Relaxed structures from a DFT study of these cases:
- C on As's site with added H near the interface of Al2O3 on As-terminated In0.5Ga0.5As(001)
- C on As's site near the interface of Al2O3 on As-terminated In0.5Ga0.5As(001)

They can include metastable forms and reference structures, such as a clean host or a free molecule. Learned potentials proposed many of the starting structures, and made any amorphous part.

A periodic cell (Al58As55CGa24H4In24O81, charge -1), relaxed in r2SCAN:
247
Lattice="11.849 0 0 0 11.7451 0 -0.5169 -0.4714 31.2563" pbc="T T T"
As 0.938 0.744 0.218
As 7.929 2.069 0.225
As 4.134 4.71 0.197
As 8.112 7.739 0.253
As 10.646 4.832 0.402
H 5.24 5.736 0.387
As 0.667 6.502 0.499
As 3.464 9.352 0.626
As 9.596 9.7 0.645
In 11.802 2.754 1.576
In 5.781 8.719 1.576
Ga 2.646 11.466 1.611
In 5.718 2.946 1.701
Ga 8.518 0.005 1.758
Ga 2.623 5.711 1.91
Ga 8.999 5.937 1.863
In 11.685 8.609 1.905
As 4.101 1.303 3.027
As 10.08 1.386 3.125
As 7.385 4.422 3.134
As 4.18 7.188 3.202
As 7.248 10.174 3.224
As 1.415 4.116 3.311
As 1.392 10.137 3.321
As 10.126 7.278 3.526
Ga 8.69 2.832 4.608
Ga 2.844 2.724 4.703
In 5.712 5.724 4.732
Ga 2.804 8.64 4.705
In 11.585 11.623 4.703
In 5.652 11.667 4.668
In 11.712 5.641 4.802
Ga 8.646 8.746 4.794
As 7.317 1.366 6.106
As 1.417 1.302 6.162
As 4.161 4.201 6.195
As 10.024 4.226 6.196
As 1.442 7.185 6.191
As 7.281 7.238 6.207
As 4.126 10.152 6.173
As 10.033 10.175 6.228
Ga 8.662 -0.093 7.634
Ga 2.775 5.698 7.64
In 5.764 2.777 7.693
In 11.68 2.784 7.662
Ga 8.667 5.747 7.651
In 5.717 8.719 7.71
In 11.658 8.653 7.661
Ga 2.76 11.588 7.663
As 4.143 1.301 9.14
As 10.053 1.316 9.097
As 1.409 4.276 9.14
As 7.325 4.291 9.145
As 4.111 7.176 9.092
As 10.039 7.2 9.132
As 1.403 10.129 9.133
As 7.324 10.216 9.151
In 11.649 -0.137 10.597
Ga 2.799 2.8 10.602
Ga 8.721 2.794 10.569
In 5.671 5.74 10.618
In 11.603 5.704 10.636
Ga 2.76 8.619 10.585
Ga 8.682 8.709 10.607
In 5.755 -0.085 10.704
As 1.382 1.376 12.039
As 7.252 7.253 12.019
As 4.166 10.058 12.032
As 7.333 1.487 12.13
As 4.163 4.216 12.139
As 10.05 4.172 12.088
As 1.376 7.171 12.064
As 10.064 10.169 12.088
Ga 2.803 -0.143 13.353
Ga 8.749 0.01 13.52
Ga 2.706 5.662 13.531
In -0.189 2.782 13.638
In 5.737 8.648 13.633
In -0.195 8.658 13.556
In 8.384 5.525 13.712
In 5.904 3.026 13.819
As 4.191 1.266 14.801
As 1.463 10.228 14.869
As 7.434 10.259 14.925
As 4.144 6.983 15.001
As 9.995 7.16 14.964
As 10.011 1.433 15.174
As 1.379 4.254 15.159
C 7.122 4.386 15.187
Ga 8.285 3.115 16.223
Ga 5.797 5.541 16.285
Ga 2.898 8.758 16.295
In 5.615 -0.247 16.392
Ga 2.847 2.572 16.405
Ga 8.801 8.775 16.39
In -0.107 -0.177 16.619
In 11.538 5.79 16.561
As 6.621 7.782 17.432
H 8.45 0.498 17.616
As 0.787 7.982 17.555
As 7.259 1.431 17.713
As 4.609 3.677 17.678
As 2.13 0.636 17.768
As 4.734 9.478 17.852
As 10.689 9.505 17.982
As 9.945 4.501 18.24
H 1.136 7.723 19.008
Al 3.031 3.986 19.378
O 9.58 -0.211 19.69
O 1.415 4.671 19.731
Al -0.179 3.773 19.825
O 6.903 5.879 19.836
O -0.011 1.978 19.947
Al 6.928 7.818 19.853
Al 8.667 5.714 19.958
Al 1.57 1.083 20.059
Al 7.454 1.749 20.13
O 6.949 9.598 20.121
O 4.506 0.352 20.291
O 8.779 7.494 20.383
Al 10.387 1.071 20.456
O 9.113 2.341 20.506
Al 8.326 10.667 20.461
Al 5.615 10.805 20.548
O 2.757 2.526 20.634
O 3.826 5.165 20.557
Al 4.501 1.965 20.741
O 6.098 2.794 20.693
O 7.112 0.162 20.883
Al 5.485 5.742 20.855
Al 2.133 5.844 21.016
O 5.462 7.511 21.056
O 1.153 -0.092 21.272
O 2.636 7.525 21.388
O 11.151 3.861 21.574
O 8.757 4.968 21.601
O 0.384 6.401 21.578
Al 9.847 8.26 21.629
O -0.302 8.908 21.822
O 9.13 9.891 21.84
Al 9.334 3.328 21.995
Al 4.156 8.314 21.974
O 4.746 10.033 21.976
O 10.495 0.747 22.241
Al 0.66 10.416 22.342
Al 6.185 3.331 22.441
O 6.242 5.132 22.4
Al 1.083 7.863 22.362
O 4.42 2.652 22.486
O 1.984 4.775 22.485
O 7.8 2.563 22.642
Al 0.183 4.997 22.601
Al 2.713 3.204 22.682
Al 7.93 5.908 22.898
O 9.293 7.178 22.967
O 1.936 9.409 23.012
Al 9.742 10.882 23.168
Al 11.421 1.853 23.294
O 1.252 2.421 23.272
Al 4.802 10.978 23.538
O 5.896 0.747 23.727
O 10.106 2.998 23.657
O 4.11 7.723 23.689
O 11.411 10.742 23.788
O 8.479 0.032 23.988
Al 7.475 1.486 23.999
O 3.538 0.513 24.087
O 1.238 7.306 24.065
O 7.096 7.068 24.208
O 6.116 3.152 24.3
O 11.445 5.176 24.294
O 6.141 10.007 24.339
Al 4.634 1.945 24.402
O 8.318 4.864 24.371
Al 2.589 8.572 24.532
O 9.066 9.444 24.502
O 3.222 3.299 24.59
Al 8.818 7.725 24.601
Al 5.4 7.188 24.757
O 3.775 9.97 24.821
Al 9.962 4.293 24.875
Al 7.724 10.449 24.928
O -0.026 1.403 24.978
Al 6.682 4.631 25.083
Al 1.534 2.393 25.174
O 5.118 5.484 25.246
Al 0.822 6.087 25.291
Al -0.128 -0.282 25.367
Al 3.024 -0.298 25.64
O 7.9 1.662 25.793
Al 3.605 4.612 25.779
O 2.479 5.897 25.916
O 9.573 6.975 25.944
O 1.357 10.739 25.911
Al 5.325 9.85 25.959
O 4.94 1.965 26.237
O 0.98 3.678 26.216
O 2.459 1.3 26.255
O 5.332 8.092 26.293
O 2.246 8.437 26.297
O 9.863 3.456 26.428
O 10.329 0.039 26.462
Al 9.531 1.664 26.579
O 7.118 10.254 26.568
Al 6.554 2.329 26.742
O 6.819 4.093 26.733
O 0.305 6.707 26.877
O 4.416 11.105 26.855
Al 10.597 7.541 27.226
O 11.153 9.243 27.249
Al 1.147 9.552 27.318
O 3.514 3.853 27.427
Al 2.15 6.978 27.45
Al 3.502 2.031 27.509
Al 1.103 3.652 27.953
Al 5.21 7.615 28.026
Al 10.633 10.819 27.969
O 3.838 6.521 28.226
Al 7.696 10.014 28.233
Al 9.693 3.704 28.28
Al 6.758 4.843 28.329
O 9.38 1.928 28.351
O 6.898 2.02 28.409
O 6.593 6.579 28.408
O 8.409 8.461 28.361
O 0.472 11.124 28.359
O 1.854 2.126 28.594
O 1.781 8.44 28.639
Al 4.752 11.212 28.621
O 11.354 4.096 28.669
O 8.466 4.908 28.744
O 1.683 5.287 28.683
O 9.054 11.112 28.697
O 10.351 6.749 28.819
O 4.706 9.151 28.766
O 4.454 1.333 28.876
Al 3.619 4.885 28.955
O 6.549 11.167 28.986
Al 8.444 6.855 29.086
Al 8.001 0.803 29.188
O 5.423 4.094 29.198
O 2.979 11.032 29.168
Al 1.557 0.456 29.335
Al -0.084 5.719 29.349
Al 3.063 9.269 29.572
Al 5.668 2.349 29.685
H 9.51 9.438 30.475

A periodic cell (Al58As55CGa24H4In24O81, charge -1), relaxed in r2SCAN:
247
Lattice="11.849 0 0 0 11.7451 0 -0.5169 -0.4714 31.2563" pbc="T T T"
As 0.944 0.738 0.222
As 7.934 2.068 0.233
As 4.133 4.698 0.196
As 8.112 7.726 0.259
As 10.635 4.806 0.404
H 5.24 5.72 0.403
As 0.655 6.479 0.501
As 3.464 9.34 0.627
As 9.594 9.687 0.652
In 11.795 2.736 1.586
In 5.777 8.704 1.581
Ga 2.643 11.449 1.619
In 5.714 2.926 1.703
Ga 8.514 -0.01 1.762
Ga 2.616 5.691 1.909
Ga 8.995 5.916 1.87
In 11.68 8.586 1.908
As 4.099 1.284 3.035
As 10.075 1.364 3.133
As 7.378 4.398 3.143
As 4.171 7.168 3.203
As 7.246 10.156 3.23
As 1.411 4.098 3.317
As 1.386 10.114 3.325
As 10.122 7.258 3.534
Ga 8.682 2.803 4.618
Ga 2.838 2.704 4.707
In 5.697 5.698 4.732
Ga 2.795 8.616 4.71
In 5.649 11.644 4.676
In 11.575 11.594 4.708
In 11.708 5.619 4.811
Ga 8.639 8.724 4.801
As 7.317 1.33 6.124
As 1.41 1.276 6.161
As 4.151 4.179 6.206
As 10.018 4.199 6.199
As 1.44 7.16 6.206
As 7.271 7.208 6.203
As 4.12 10.126 6.176
As 10.025 10.15 6.241
Ga 8.654 5.716 7.648
In 5.758 2.75 7.694
In 11.672 2.752 7.662
Ga 2.768 5.672 7.663
In 11.646 8.623 7.672
In 5.706 8.684 7.708
Ga 2.751 11.561 7.662
Ga 8.657 11.614 7.667
As 4.133 1.275 9.135
As 10.049 1.301 9.117
As 7.315 4.266 9.147
As 4.116 7.147 9.114
As 10.022 7.16 9.132
As 1.397 10.099 9.133
As 1.387 4.247 9.153
As 7.322 10.143 9.172
Ga 2.789 2.773 10.598
Ga 8.716 2.79 10.585
In 5.684 5.715 10.645
In 11.564 5.663 10.65
Ga 2.746 8.588 10.59
In 11.644 11.575 10.599
In 5.739 -0.136 10.676
Ga 8.663 8.619 10.651
As 1.377 1.352 12.033
As 4.161 10.023 12.027
As 7.33 1.424 12.086
As 4.149 4.193 12.137
As 1.349 7.134 12.054
As 7.303 7.11 12.132
As 10.061 10.115 12.074
As 9.983 4.195 12.157
Ga 2.805 -0.164 13.353
Ga 8.747 -0.041 13.48
Ga 2.679 5.637 13.528
In -0.187 2.777 13.621
In 5.733 8.602 13.621
In 11.614 8.591 13.563
In 5.947 2.998 13.741
Ga 8.415 5.459 13.717
As 4.204 1.267 14.788
As 1.424 10.212 14.846
As 9.9 7.044 14.905
As 7.418 10.238 14.893
C 7.294 4.341 15.006
As 4.059 7.025 14.981
As 10.046 1.363 15.122
As 1.377 4.22 15.176
Ga 8.364 3.04 16.082
In 5.843 5.526 16.323
Ga 8.782 8.739 16.33
Ga 2.865 8.793 16.293
In 5.64 -0.233 16.38
Ga 2.816 2.491 16.418
In 11.498 5.761 16.534
In -0.127 -0.22 16.618
As 6.625 7.884 17.474
As 0.752 7.96 17.516
H 8.497 0.509 17.594
As 7.309 1.449 17.673
As 2.102 0.568 17.782
As 4.583 3.511 17.759
As 4.705 9.533 17.853
As 10.642 9.458 17.926
As 9.945 4.503 18.257
H 1.067 7.674 18.971
Al 3.016 4.004 19.402
O 9.605 -0.196 19.694
O 1.413 4.704 19.736
Al -0.179 3.798 19.836
O 6.907 5.914 19.836
O 0.002 2.002 19.95
Al 6.938 7.855 19.88
Al 8.673 5.739 19.962
Al 1.575 1.096 20.067
Al 7.479 1.783 20.105
O 6.951 9.634 20.145
O 4.522 0.395 20.283
O 8.782 7.52 20.398
Al 10.403 1.091 20.461
O 9.131 2.362 20.509
O 3.831 5.198 20.546
Al 8.339 10.697 20.463
O 2.742 2.545 20.646
Al 5.626 10.85 20.559
Al 4.521 2.027 20.668
O 6.137 2.835 20.677
O 7.13 0.203 20.866
Al 5.492 5.77 20.862
Al 2.139 5.873 21.024
O 5.468 7.539 21.069
O 1.151 -0.074 21.281
O 2.641 7.553 21.393
O 11.161 3.879 21.587
O 8.764 4.989 21.605
O 0.394 6.42 21.591
Al 9.851 8.284 21.643
O -0.296 8.928 21.828
O 9.137 9.918 21.846
Al 9.343 3.349 22.001
Al 4.16 8.347 21.98
O 4.748 10.068 21.978
O 10.503 0.77 22.248
Al 6.196 3.35 22.432
O 6.251 5.155 22.401
Al 1.088 7.885 22.371
Al 0.664 10.435 22.352
O 4.438 2.684 22.454
O 2.001 4.792 22.483
O 7.812 2.587 22.648
Al 0.199 5.012 22.611
Al 2.726 3.21 22.66
Al 7.939 5.928 22.904
O 9.302 7.198 22.976
O 1.942 9.43 23.02
Al 9.75 10.911 23.171
Al 11.431 1.877 23.298
O 1.261 2.445 23.272
Al 4.808 11.005 23.541
O 5.904 0.769 23.727
O 10.113 3.019 23.665
O 4.117 7.747 23.693
O 11.416 10.761 23.796
O 8.484 0.054 23.993
Al 7.481 1.51 24.002
O 3.544 0.538 24.088
O 1.247 7.327 24.073
O 7.104 7.09 24.212
O 6.122 3.171 24.296
O -0.393 5.194 24.302
O 6.147 10.031 24.342
Al 4.644 1.969 24.399
O 8.326 4.885 24.378
Al 2.597 8.593 24.538
O 9.072 9.464 24.509
O 3.238 3.314 24.584
Al 8.825 7.745 24.609
Al 5.407 7.207 24.759
O 3.782 9.994 24.824
Al 9.97 4.314 24.882
Al 7.73 10.469 24.931
O -0.012 1.424 24.979
Al 6.688 4.647 25.084
Al 1.549 2.413 25.17
O 5.126 5.503 25.247
Al 0.832 6.105 25.298
Al -0.118 -0.26 25.372
Al 3.032 -0.275 25.643
O 7.907 1.681 25.799
Al 3.613 4.628 25.777
O 2.491 5.916 25.92
O 1.365 10.757 25.915
O 9.583 6.993 25.95
Al 5.332 9.87 25.961
O 4.95 1.982 26.238
O 0.997 3.698 26.216
O 2.467 1.32 26.259
O 5.338 8.111 26.295
O 2.257 8.457 26.302
O 9.872 3.474 26.435
O 10.34 0.061 26.468
Al 9.538 1.684 26.583
O 7.125 10.27 26.571
Al 6.561 2.345 26.749
O 6.824 4.109 26.736
O 0.316 6.724 26.886
O 4.422 11.123 26.86
Al 10.607 7.56 27.232
O 11.162 9.261 27.256
Al 1.156 9.571 27.323
O 3.525 3.87 27.427
Al 3.513 2.049 27.509
Al 2.163 6.998 27.453
Al 1.114 3.666 27.955
Al 5.219 7.633 28.028
Al 10.643 10.839 27.974
O 3.848 6.539 28.232
Al 7.705 10.031 28.235
Al 9.703 3.72 28.288
Al 6.765 4.858 28.331
O 9.388 1.944 28.356
O 6.907 2.04 28.417
O 6.601 6.594 28.406
O 8.415 8.476 28.369
O 0.484 11.143 28.362
O 1.863 2.142 28.6
O 1.789 8.458 28.643
Al 4.761 11.229 28.625
O 11.364 4.112 28.669
O 8.474 4.925 28.745
O 1.695 5.301 28.687
O 9.063 11.127 28.701
O 10.36 6.765 28.824
O 4.716 9.168 28.771
O 4.463 1.35 28.878
Al 3.627 4.9 28.957
O 6.558 11.184 28.987
Al 8.451 6.868 29.087
Al 8.007 0.818 29.192
O 5.431 4.112 29.204
O 2.991 11.048 29.18
Al 1.568 0.471 29.341
Al -0.07 5.736 29.343
Al 3.073 9.284 29.578
Al 5.673 2.366 29.691
H 9.508 9.427 30.481

A periodic cell (Al58As55CGa24H4In24O81, net moment 1 μB), relaxed in r2SCAN:
247
Lattice="11.849 0 0 0 11.7451 0 -0.5169 -0.4714 31.2563" pbc="T T T"
As 0.942 0.735 0.223
As 7.934 2.066 0.229
As 4.132 4.707 0.194
As 8.116 7.729 0.257
As 10.634 4.823 0.405
H 5.236 5.734 0.397
As 0.657 6.489 0.486
As 3.474 9.365 0.638
As 9.595 9.693 0.648
In 11.794 2.745 1.575
In 5.798 8.719 1.562
Ga 2.645 11.472 1.632
In 5.716 2.941 1.681
Ga 8.513 0 1.751
Ga 2.61 5.7 1.895
Ga 8.998 5.93 1.875
In 11.688 8.599 1.891
As 4.104 1.306 3.034
As 10.072 1.38 3.126
As 7.375 4.41 3.133
As 4.162 7.188 3.18
As 7.245 10.172 3.228
As 1.408 4.109 3.309
As 1.382 10.128 3.324
As 10.129 7.28 3.53
Ga 8.679 2.82 4.612
Ga 2.836 2.723 4.701
In 5.699 5.72 4.715
Ga 2.795 8.627 4.704
In 11.571 11.615 4.7
In 5.646 11.659 4.669
In 11.708 5.634 4.799
Ga 8.641 8.746 4.793
As 7.314 1.345 6.117
As 1.411 1.292 6.156
As 4.15 4.204 6.194
As 10.016 4.218 6.19
As 1.438 7.172 6.199
As 7.27 7.225 6.19
As 4.117 10.143 6.169
As 10.023 10.173 6.238
Ga 8.652 5.735 7.642
Ga 8.653 -0.109 7.666
In 5.755 2.772 7.684
In 11.67 2.773 7.655
Ga 2.768 5.692 7.661
In 11.645 8.641 7.658
In 5.707 8.701 7.698
Ga 2.75 11.58 7.66
As 4.133 1.296 9.126
As 10.051 1.321 9.112
As 1.39 4.262 9.148
As 7.316 4.28 9.137
As 4.121 7.164 9.108
As 10.023 7.178 9.121
As 1.397 10.112 9.124
As 7.322 10.155 9.165
In 11.645 -0.155 10.594
Ga 2.793 2.791 10.602
Ga 8.717 2.811 10.585
In 5.683 5.729 10.645
In 11.561 5.684 10.647
Ga 2.748 8.61 10.588
In 5.742 -0.114 10.671
Ga 8.664 8.633 10.65
As 1.379 1.363 12.024
As 1.361 7.146 12.045
As 4.169 10.036 12.018
As 7.337 1.437 12.078
As 4.156 4.203 12.134
As 7.314 7.116 12.125
As 10.066 10.127 12.067
As 9.988 4.213 12.152
Ga 2.813 -0.144 13.351
Ga 8.752 -0.023 13.484
Ga 2.682 5.648 13.53
In -0.184 2.789 13.62
In 5.736 8.612 13.616
In 11.614 8.606 13.563
In 5.966 3.011 13.747
Ga 8.42 5.471 13.732
As 4.221 1.278 14.775
As 1.452 10.207 14.837
As 9.917 7.05 14.902
As 7.43 10.239 14.882
C 7.307 4.346 15.012
As 4.073 7.028 14.967
As 10.053 1.375 15.119
As 1.38 4.232 15.165
Ga 8.381 3.062 16.117
In 5.842 5.527 16.324
Ga 8.787 8.744 16.327
Ga 2.885 8.79 16.289
In 5.645 -0.228 16.381
Ga 2.826 2.51 16.397
In 11.506 5.765 16.541
In -0.128 -0.208 16.612
As 6.634 7.882 17.466
As 0.767 7.965 17.508
H 8.502 0.507 17.594
As 2.112 0.579 17.749
As 7.315 1.447 17.674
As 4.591 3.518 17.737
As 4.717 9.528 17.841
As 10.656 9.464 17.912
As 9.946 4.492 18.242
H 1.083 7.694 18.965
Al 3.023 3.988 19.395
O 9.607 -0.213 19.684
O 1.416 4.686 19.723
Al -0.173 3.778 19.827
O 6.905 5.904 19.824
O 0.004 1.983 19.931
Al 6.939 7.845 19.878
Al 8.669 5.728 19.956
Al 1.578 1.079 20.051
Al 7.475 1.773 20.113
O 6.952 9.623 20.139
O 4.523 0.371 20.272
O 8.786 7.508 20.385
Al 10.405 1.075 20.454
O 9.133 2.349 20.496
O 3.833 5.181 20.538
Al 8.342 10.684 20.461
O 2.751 2.521 20.616
Al 5.633 10.836 20.569
Al 4.514 1.994 20.694
O 6.12 2.816 20.674
O 7.133 0.19 20.868
Al 5.491 5.759 20.855
Al 2.139 5.857 21.016
O 5.468 7.528 21.06
O 1.155 -0.097 21.257
O 2.643 7.537 21.387
O 11.161 3.866 21.571
O 8.762 4.977 21.594
O 0.395 6.406 21.58
Al 9.854 8.269 21.637
O -0.295 8.913 21.819
O 9.139 9.901 21.839
Al 9.343 3.336 21.991
Al 4.159 8.332 21.979
O 4.75 10.053 21.978
O 10.507 0.756 22.239
Al 0.667 10.421 22.341
Al 6.191 3.339 22.429
O 6.249 5.142 22.391
Al 1.089 7.869 22.366
O 4.428 2.666 22.457
O 1.997 4.776 22.475
O 7.808 2.572 22.633
Al 0.195 5 22.602
Al 2.724 3.204 22.684
Al 7.937 5.915 22.899
O 9.3 7.183 22.968
O 1.943 9.415 23.013
Al 9.75 10.887 23.171
Al 11.427 1.86 23.296
O 1.258 2.427 23.273
Al 4.807 10.989 23.543
O 5.903 0.755 23.718
O 10.112 3.007 23.653
O 4.117 7.733 23.69
O 11.42 10.749 23.787
O 8.485 0.041 23.985
Al 7.482 1.496 23.991
O 3.544 0.523 24.088
O 1.245 7.312 24.069
O 7.103 7.077 24.206
O 6.121 3.159 24.29
O -0.393 5.179 24.294
O 6.147 10.019 24.341
Al 4.644 1.952 24.399
O 8.324 4.87 24.369
Al 2.595 8.579 24.535
O 9.072 9.454 24.5
O 3.235 3.303 24.584
Al 8.823 7.733 24.601
Al 5.407 7.195 24.757
O 3.78 9.978 24.823
Al 9.968 4.3 24.873
Al 7.73 10.459 24.928
O -0.022 1.411 24.981
Al 6.688 4.634 25.081
Al 1.54 2.398 25.174
O 5.126 5.491 25.244
Al 0.831 6.09 25.294
Al -0.12 -0.276 25.367
Al 3.03 -0.291 25.642
O 7.908 1.669 25.789
Al 3.614 4.617 25.775
O 2.489 5.903 25.917
O 9.58 6.983 25.943
O 1.363 10.745 25.915
Al 5.332 9.857 25.96
O 4.95 1.967 26.234
O 0.992 3.685 26.217
O 2.465 1.306 26.257
O 5.34 8.099 26.294
O 2.253 8.443 26.299
O 9.871 3.461 26.425
O 10.336 0.042 26.462
Al 9.541 1.669 26.572
O 7.125 10.264 26.569
Al 6.563 2.33 26.739
O 6.823 4.095 26.732
O 0.315 6.706 26.886
O 4.419 11.108 26.861
Al 10.607 7.548 27.222
O 11.162 9.247 27.252
Al 1.155 9.557 27.32
O 3.527 3.856 27.423
Al 2.164 6.985 27.448
Al 3.512 2.036 27.505
Al 1.109 3.651 27.954
Al 5.22 7.62 28.026
Al 10.641 10.824 27.969
O 3.848 6.526 28.229
Al 7.701 10.022 28.233
O 9.387 1.933 28.347
Al 9.7 3.709 28.272
Al 6.764 4.842 28.328
O 6.907 2.028 28.409
O 6.601 6.579 28.408
O 8.405 8.467 28.37
O 0.48 11.129 28.365
O 1.862 2.129 28.599
O 1.789 8.444 28.643
Al 4.76 11.216 28.625
O 11.36 4.102 28.668
O 8.473 4.91 28.742
O 1.695 5.285 28.684
O 9.063 11.116 28.701
O 10.354 6.756 28.816
O 4.716 9.153 28.775
O 4.46 1.337 28.875
Al 3.626 4.888 28.949
O 6.557 11.176 28.988
Al 8.448 6.856 29.074
Al 8.01 0.809 29.182
O 5.429 4.098 29.203
O 2.99 11.035 29.182
Al 1.567 0.459 29.335
Al -0.071 5.731 29.324
Al 3.072 9.27 29.573
Al 5.674 2.352 29.679
H 9.495 9.435 30.474

A periodic cell (Al58As55CGa24H4In24O81, charge +1), relaxed in r2SCAN:
247
Lattice="11.849 0 0 0 11.7451 0 -0.5169 -0.4714 31.2563" pbc="T T T"
As 0.935 0.73 0.234
As 7.934 2.064 0.232
As 4.13 4.717 0.202
As 8.121 7.735 0.259
As 10.626 4.839 0.412
H 5.23 5.748 0.403
As 0.652 6.5 0.482
As 9.595 9.703 0.65
As 3.504 9.414 0.667
In 11.788 2.756 1.577
In 5.833 8.746 1.551
In 5.716 2.955 1.671
Ga 2.639 11.508 1.669
Ga 8.514 0.012 1.754
Ga 2.595 5.707 1.886
Ga 8.996 5.946 1.888
In 11.689 8.613 1.889
As 4.105 1.335 3.046
As 10.064 1.403 3.131
As 7.367 4.428 3.129
As 4.136 7.221 3.154
As 7.248 10.194 3.242
As 1.398 4.124 3.309
As 1.367 10.148 3.335
As 10.127 7.303 3.534
Ga 8.669 2.844 4.615
In 5.639 -0.068 4.675
Ga 2.828 2.751 4.706
In 5.695 5.755 4.698
Ga 2.787 8.649 4.707
In 11.562 11.645 4.706
In 11.704 5.653 4.798
Ga 8.644 8.77 4.8
As 7.307 1.368 6.12
As 1.407 1.32 6.16
As 4.142 4.244 6.188
As 10.009 4.242 6.191
As 1.431 7.192 6.2
As 7.262 7.248 6.185
As 4.109 10.163 6.171
As 10.017 10.202 6.245
Ga 8.645 5.759 7.642
Ga 8.646 -0.081 7.672
In 5.746 2.805 7.675
In 11.666 2.803 7.657
Ga 2.763 5.725 7.666
In 5.705 8.726 7.699
In 11.641 8.666 7.655
Ga 2.744 11.606 7.66
As 4.128 1.325 9.12
As 10.05 1.347 9.113
As 7.312 4.302 9.133
As 4.121 7.19 9.113
As 10.02 7.202 9.115
As 1.394 10.134 9.122
As 1.391 4.29 9.152
As 7.319 10.175 9.168
In 11.644 -0.132 10.592
Ga 2.794 2.817 10.602
Ga 8.714 2.838 10.581
In 5.678 5.75 10.647
In 11.553 5.715 10.647
Ga 2.744 8.643 10.587
Ga 8.663 8.653 10.65
In 5.74 -0.08 10.664
As 1.38 1.385 12.019
As 1.368 7.17 12.042
As 4.171 10.061 12.017
As 7.34 1.458 12.071
As 4.161 4.218 12.133
As 9.99 4.237 12.145
As 7.324 7.127 12.12
As 10.068 10.145 12.064
Ga 2.821 -0.106 13.349
Ga 8.752 -0.002 13.475
Ga 2.685 5.667 13.518
In -0.188 2.811 13.609
In 5.742 8.633 13.602
In 11.609 8.63 13.567
In 5.982 3.031 13.747
Ga 8.424 5.486 13.734
As 4.243 1.295 14.767
As 1.489 10.212 14.834
As 4.088 7.038 14.942
As 9.932 7.057 14.898
As 7.439 10.251 14.872
C 7.32 4.358 15.011
As 10.047 1.398 15.103
As 1.377 4.256 15.145
Ga 8.388 3.088 16.142
In 5.841 5.538 16.305
Ga 8.781 8.748 16.312
Ga 2.912 8.784 16.28
In 5.652 -0.22 16.384
Ga 2.831 2.554 16.352
In 11.511 5.771 16.545
In -0.165 -0.18 16.595
As 6.644 7.878 17.459
As 0.781 7.975 17.493
H 8.512 0.518 17.597
As 2.09 0.611 17.674
As 7.32 1.453 17.678
As 4.597 3.542 17.696
As 4.734 9.52 17.831
As 10.666 9.474 17.879
As 9.954 4.486 18.235
H 1.093 7.728 18.955
Al 3.034 3.968 19.38
O 9.615 -0.23 19.68
O 1.423 4.669 19.717
Al -0.161 3.759 19.825
O 6.906 5.894 19.816
O 0.009 1.964 19.909
Al 6.942 7.832 19.877
Al 1.583 1.055 20.015
Al 8.669 5.716 19.955
Al 7.466 1.761 20.126
O 6.958 9.61 20.137
O 4.528 0.335 20.267
Al 10.409 1.062 20.449
O 8.792 7.496 20.377
O 9.131 2.336 20.492
O 2.767 2.474 20.509
O 3.836 5.158 20.531
Al 8.35 10.671 20.459
Al 5.646 10.816 20.587
Al 4.493 1.949 20.723
O 6.091 2.785 20.68
Al 5.49 5.746 20.848
O 7.141 0.174 20.875
Al 2.144 5.836 21.01
O 5.468 7.516 21.055
O 1.163 -0.124 21.22
O 2.648 7.515 21.385
O 11.167 3.845 21.569
O 8.763 4.964 21.59
O 0.396 6.389 21.574
Al 9.858 8.252 21.636
O -0.289 8.897 21.809
O 9.146 9.885 21.835
Al 9.341 3.322 21.988
Al 4.159 8.315 21.983
O 4.758 10.034 21.988
O 10.518 0.748 22.233
Al 0.675 10.408 22.323
Al 6.175 3.324 22.429
O 6.245 5.126 22.384
Al 1.094 7.854 22.36
O 4.393 2.653 22.461
O 1.996 4.769 22.481
O 7.798 2.562 22.624
Al 0.19 4.99 22.6
Al 2.73 3.229 22.792
Al 7.933 5.9 22.898
O 9.3 7.167 22.965
O 1.95 9.402 23.004
Al 9.755 10.87 23.168
Al 11.424 1.853 23.301
O 1.261 2.416 23.301
Al 4.807 10.973 23.551
O 5.902 0.747 23.707
O 10.106 2.998 23.651
O 4.116 7.718 23.694
O 11.428 10.736 23.775
O 8.49 0.026 23.979
Al 7.486 1.479 23.982
O 3.548 0.508 24.104
O 1.242 7.305 24.068
O 7.102 7.067 24.201
O 6.106 3.149 24.286
O -0.392 5.166 24.296
Al 4.651 1.928 24.418
O 8.317 4.855 24.368
O 6.15 10.013 24.351
Al 2.594 8.568 24.536
O 9.077 9.441 24.499
O 3.239 3.296 24.615
Al 8.823 7.72 24.597
Al 5.409 7.186 24.761
O 3.781 9.962 24.83
Al 9.963 4.292 24.873
Al 7.738 10.449 24.934
O -0.042 1.393 24.989
Al 6.683 4.618 25.084
Al 1.518 2.37 25.207
O 5.127 5.483 25.254
Al 0.824 6.088 25.296
Al -0.127 -0.301 25.364
Al 3.029 -0.311 25.653
O 7.91 1.657 25.78
Al 3.62 4.614 25.8
O 2.479 5.886 25.922
O 9.581 6.967 25.939
O 1.359 10.729 25.918
Al 5.337 9.846 25.968
O 4.954 1.944 26.244
O 0.98 3.659 26.241
O 2.463 1.286 26.271
O 5.345 8.088 26.301
O 2.249 8.427 26.304
O 9.869 3.449 26.423
O 10.329 0.017 26.462
Al 9.547 1.653 26.564
O 7.13 10.257 26.575
Al 6.569 2.312 26.741
O 6.82 4.077 26.734
O 0.31 6.692 26.895
O 4.416 11.087 26.874
Al 10.599 7.536 27.223
O 11.161 9.232 27.256
Al 1.152 9.54 27.326
O 3.531 3.84 27.436
Al 3.513 2.019 27.516
Al 2.162 6.969 27.452
Al 1.103 3.632 27.975
Al 5.221 7.604 28.03
Al 10.641 10.809 27.972
O 3.847 6.509 28.229
Al 7.704 10.009 28.239
O 9.39 1.916 28.341
Al 9.698 3.694 28.266
Al 6.762 4.824 28.332
O 6.91 2.011 28.411
O 6.6 6.561 28.416
O 8.405 8.452 28.368
O 0.48 11.111 28.374
O 1.864 2.112 28.615
Al 4.761 11.199 28.637
O 11.353 4.087 28.682
O 8.471 4.893 28.745
O 1.693 5.268 28.694
O 1.789 8.426 28.652
O 9.066 11.1 28.711
O 10.346 6.743 28.816
O 4.715 9.132 28.79
O 4.461 1.319 28.886
Al 3.625 4.874 28.957
O 6.559 11.16 28.998
Al 8.444 6.84 29.069
Al 8.017 0.796 29.181
O 5.43 4.081 29.213
O 2.99 11.017 29.199
Al 1.567 0.441 29.344
Al -0.075 5.723 29.319
Al 3.071 9.25 29.578
Al 5.678 2.335 29.678
H 9.489 9.445 30.475
